Computed values

Zn8TiZr3 (R3m) / r2SCAN / field gradient Vzz (Ti): -0.01 ×10²¹ V/m²
La2Ge3Si (Imm2) / r2SCAN / field gradient Vzz (Si): -3.40 ×10²¹ V/m² / field gradient's asymmetry (Si): 0.17
UMgRa2O6 (Fm-3m) / r2SCAN / field gradient Vzz (Ra): 0.00 ×10²¹ V/m² / field gradient Vzz (Mg): 0.00 ×10²¹ V/m² / field gradient Vzz (U): 0.00 ×10²¹ V/m² / field gradient Vzz (O): 1.28 ×10²¹ V/m² / field gradient's asymmetry (O): 0.00 / quadrupole coupling size (O): 0.794 MHz
C8H20N10Ni (P2_1/c) / r²SCAN+rVV10 / field gradient Vzz (Ni): -14.4 ×10²¹ V/m² / field gradient's asymmetry (Ni): 0.40 / quadrupole coupling size (Ni): 56.4 MHz / highest NQR line (Ni): 28.9 MHz
Ga2Pt2Ba (P2_1/c) / r2SCAN / field gradient Vzz (Ba): 9.17 ×10²¹ V/m² / field gradient's asymmetry (Ba): 0.97 / quadrupole coupling size (Ba): 52.3 MHz / highest NQR line (Ba): 30.0 MHz
C15H14InNOS (P-1) / r²SCAN+rVV10 / field gradient Vzz (N): -5.35 ×10²¹ V/m² / field gradient's asymmetry (N): 0.59 / quadrupole coupling size (N): 2.64 MHz / highest NQR line (N): 2.37 MHz / field gradient Vzz (In): -41.6 ×10²¹ V/m² / field gradient's asymmetry (In): 0.33
YbZn13 (Fm-3c) / r2SCAN / field gradient Vzz (Yb): 0.00 ×10²¹ V/m²
Fe5Ta2SiB2 (P4/mbm) / r2SCAN / field gradient Vzz (B): -0.09 ×10²¹ V/m² / field gradient's asymmetry (B): 0.25 / quadrupole coupling size (B): 0.091 MHz / highest NQR line (B): 0.046 MHz
Zn4Au3AgBa2 (P-4m2) / r2SCAN / field gradient Vzz (Ba): 1.55 ×10²¹ V/m² / field gradient's asymmetry (Ba): 0.33 / quadrupole coupling size (Ba): 8.84 MHz / highest NQR line (Ba): 4.50 MHz / field gradient Vzz (Ag): 9.63 ×10²¹ V/m² / field gradient's asymmetry (Ag): 0.00
GaZn2PN4 (I-4) / r2SCAN / field gradient Vzz (N): 3.55 ×10²¹ V/m² / field gradient's asymmetry (N): 0.44 / quadrupole coupling size (N): 1.76 MHz / highest NQR line (N): 1.51 MHz
Zn2KRbAs2 (P-3m1) / r²SCAN+rVV10 / field gradient Vzz (Rb): -5.43 ×10²¹ V/m² / field gradient's asymmetry (Rb): 0.00 / quadrupole coupling size (Rb): 17.5 MHz / highest NQR line (Rb): 8.76 MHz / field gradient Vzz (K): -1.33 ×10²¹ V/m² / field gradient's asymmetry (K): 0.00
AlB12H12 (P-1) / r²SCAN+rVV10 / field gradient Vzz (Al): 2.12 ×10²¹ V/m² / field gradient's asymmetry (Al): 0.88 / quadrupole coupling size (Al): 7.52 MHz / highest NQR line (Al): 2.03 MHz
Sr3W5N12 (Ia-3d) / r2SCAN / field gradient Vzz (Sr): -7.92 ×10²¹ V/m² / field gradient's asymmetry (Sr): 0.03 / quadrupole coupling size (Sr): 58.4 MHz / highest NQR line (Sr): 9.73 MHz / field gradient Vzz (N): -0.73 ×10²¹ V/m² / field gradient's asymmetry (N): 0.51
Bi2Nb (C2/m) / r²SCAN+rVV10 / field gradient Vzz (Nb): -7.58 ×10²¹ V/m² / field gradient's asymmetry (Nb): 0.18 / quadrupole coupling size (Nb): 58.7 MHz / highest NQR line (Nb): 9.75 MHz
AgCu3Hf2 (P4mm) / r2SCAN / field gradient Vzz (Ag): 2.78 ×10²¹ V/m² / field gradient's asymmetry (Ag): 0.00
Ag4MgSr (F-43m) / r2SCAN / field gradient Vzz (Sr): 0.00 ×10²¹ V/m² / field gradient Vzz (Mg): 0.00 ×10²¹ V/m² / field gradient Vzz (Ag): -7.80 ×10²¹ V/m² / field gradient's asymmetry (Ag): 0.00
Ca2Pd3Sn4 (Cmce) / r2SCAN / field gradient Vzz (Ca): -1.67 ×10²¹ V/m² / field gradient's asymmetry (Ca): 0.46 / quadrupole coupling size (Ca): 1.65 MHz / highest NQR line (Ca): 0.346 MHz
C6H4FeN3O4S (P-1) / r²SCAN+rVV10 / field gradient Vzz (Fe): -5.52 ×10²¹ V/m² / field gradient's asymmetry (Fe): 0.98 / field gradient Vzz (S): 14.1 ×10²¹ V/m² / field gradient's asymmetry (S): 0.45 / quadrupole coupling size (S): 23.6 MHz / highest NQR line (S): 12.2 MHz
C17H12N2O (P-1) / r²SCAN+rVV10 / field gradient Vzz (O): 17.0 ×10²¹ V/m² / field gradient's asymmetry (O): 0.57 / quadrupole coupling size (O): 10.5 MHz / highest NQR line (O): 3.00 MHz
hexagonal MnNiGe (P63/mmc) / r2SCAN / field gradient Vzz (Mn): 0.62 ×10²¹ V/m² / field gradient's asymmetry (Mn): 0.29 / quadrupole coupling size (Mn): 4.96 MHz / highest NQR line (Mn): 1.47 MHz / field gradient Vzz (Ni): 2.28 ×10²¹ V/m² / field gradient's asymmetry (Ni): 0.57
Ti11Ni4 (P42/mnm) / r2SCAN / field gradient Vzz (Ni): 1.76 ×10²¹ V/m² / field gradient's asymmetry (Ni): 0.50 / quadrupole coupling size (Ni): 6.91 MHz / highest NQR line (Ni): 3.60 MHz
FeCrB (C2/m) / r2SCAN / field gradient Vzz (Cr): 0.94 ×10²¹ V/m² / field gradient's asymmetry (Cr): 0.73 / quadrupole coupling size (Cr): 3.41 MHz / highest NQR line (Cr): 1.85 MHz / field gradient Vzz (Fe): -1.16 ×10²¹ V/m² / field gradient's asymmetry (Fe): 0.94
Ag3Pd2La2 (C2/m) / r2SCAN / field gradient Vzz (La): 3.52 ×10²¹ V/m² / field gradient's asymmetry (La): 0.29 / quadrupole coupling size (La): 17.5 MHz / highest NQR line (La): 3.73 MHz / field gradient Vzz (Pd): 14.5 ×10²¹ V/m² / field gradient's asymmetry (Pd): 0.67
ZnCoSc4 (F-43m) / r2SCAN / field gradient Vzz (Co): 7.01 ×10²¹ V/m² / field gradient's asymmetry (Co): 0.02 / quadrupole coupling size (Co): 71.2 MHz / highest NQR line (Co): 15.2 MHz / field gradient Vzz (Zn): -0.39 ×10²¹ V/m² / field gradient's asymmetry (Zn): 0.06
C12H8CuN4O2 (P-1) / r²SCAN+rVV10 / field gradient Vzz (Cu): -7.31 ×10²¹ V/m² / field gradient's asymmetry (Cu): 0.12 / quadrupole coupling size (Cu): 38.9 MHz / highest NQR line (Cu): 19.5 MHz
Fe14WSi (Cmmm) / r2SCAN / field gradient Vzz (W): 13.9 ×10²¹ V/m² / field gradient's asymmetry (W): 0.47 / field gradient Vzz (Si): -0.71 ×10²¹ V/m² / field gradient's asymmetry (Si): 0.86
Al4InCu3La2 (P-4m2) / r2SCAN / field gradient Vzz (La): 7.37 ×10²¹ V/m² / field gradient's asymmetry (La): 0.44 / quadrupole coupling size (La): 36.7 MHz / highest NQR line (La): 7.71 MHz / field gradient Vzz (In): -9.92 ×10²¹ V/m² / field gradient's asymmetry (In): 0.00
Y2Pt4InSn3 (P-4m2) / r2SCAN / field gradient Vzz (Y): 2.49 ×10²¹ V/m² / field gradient's asymmetry (Y): 0.33 / field gradient Vzz (In): -5.05 ×10²¹ V/m² / field gradient's asymmetry (In): 0.00 / quadrupole coupling size (In): 94.3 MHz / highest NQR line (In): 15.7 MHz
C24H22Br6N4O2Pt (P-1) / r²SCAN+rVV10 / field gradient Vzz (O): -14.8 ×10²¹ V/m² / field gradient's asymmetry (O): 0.75 / quadrupole coupling size (O): 9.14 MHz / highest NQR line (O): 2.52 MHz
Au4SrAs2 (P4_2/mnm) / r2SCAN / field gradient Vzz (Sr): -4.77 ×10²¹ V/m² / field gradient's asymmetry (Sr): 0.18 / quadrupole coupling size (Sr): 35.2 MHz / highest NQR line (Sr): 5.85 MHz / field gradient Vzz (As): -19.9 ×10²¹ V/m² / field gradient's asymmetry (As): 0.04
Sr3Cu2Cd2Sb4 (P-3m1) / r²SCAN+rVV10 / field gradient Vzz (Cu): 7.02 ×10²¹ V/m² / field gradient's asymmetry (Cu): 0.00 / quadrupole coupling size (Cu): 37.3 MHz / highest NQR line (Cu): 18.7 MHz / field gradient Vzz (Cd): 2.97 ×10²¹ V/m² / field gradient's asymmetry (Cd): 0.00
Bi4Sb3Te (Pm) / r²SCAN+rVV10 / field gradient Vzz (Te): 6.57 ×10²¹ V/m² / field gradient's asymmetry (Te): 0.55